At the r2SCAN level, NaTlHfF6 (P-31c) shows an atomic volume of 19 Å3/atom.
At the r2SCAN level, hexagonal Ga$_2$IrSr (P6$_3$/mmc) shows a shear modulus G of 35.0 GPa, a Young modulus of 91.4 GPa, a lateral contraction ratio ν of 0.30, a mass per unit volume of 8.01 g/cc, a bulk modulus of elasticity of 72.8 GPa and a universal anisotropy index A^U of 0.59.
At the r2SCAN level, orthorhombic Al$_3$Pd$_2$Ti$_3$ (Immm) shows a CIELAB lightness of 79, an a* of 0.00, a b* of 5 and a chroma in the CIE L*a*b* colour space of 5.
At the r²SCAN+rVV10 level, hexagonal InSbSn (P6$_3$mc) shows a Sn 5p-band center vs. E$_F$ (occupied states) of -3.51 eV, a number of electrons in occupied 5s states per Sb atom of 1.6, a Sb 5s-band center vs. E$_F$ (occupied states) of -9.48 eV, a number of electrons in occupied 5p states per Sb atom of 3.4 and a Sb 5p-band center vs. E$_F$ (occupied states) of -3.12 eV.
At the r²SCAN shifted to the HSE06 gap level, orthorhombic BaH$_6$K$_4$ (Cmcm) shows a direct absorption onset at α = 1 μm⁻¹ of 3.93 eV, a calculated onset energy in excess of the band gap E$_g$ of 0.05 eV, a direct absorption onset at α = 10 μm⁻¹ of 4.66 eV, a coefficient of direct absorption for 589 nm light of 0.00 per μm and a photovoltaic efficiency limit of a 0.5 μm film from direct optical transitions of 0.1 %.
According to r²SCAN+U, trigonal AsMnNiO$_6$ (P-31c) has a shear modulus G of 89.4 GPa, a Young modulus of 229 GPa, a lateral contraction ratio ν of 0.28, a mass per unit volume of 5.46 g/cc, a bulk modulus of elasticity of 165 GPa and a universal anisotropy index A^U of 0.41.
According to r2SCAN, La2Pd2Sn (P4/mbm) has a bare Drude plasma energy of 3.55 eV, a smallest principal value of unscreened ħω_p of 3.19 eV, a ħω of the lowest plasmon of 12.12 eV, a localized surface plasmon resonance quality factor −ε$_1$/ε$_2$ at 633 nm of 0.07, a fraction of incident sunlight absorbed by an opaque specimen of 46 % and a T$_{vis}$ of a 10 nm film of 36 %.
According to r2SCAN, monoclinic AuPd$_4$Sb (C2/m) has a single-crystal elastic constant C11 of 229 GPa, a single-crystal elastic constant C12 of 152 GPa, a single-crystal elastic constant C13 of 124 GPa, a single-crystal elastic constant C22 of 187 GPa, a single-crystal elastic constant C23 of 154 GPa and a single-crystal elastic constant C33 of 195 GPa.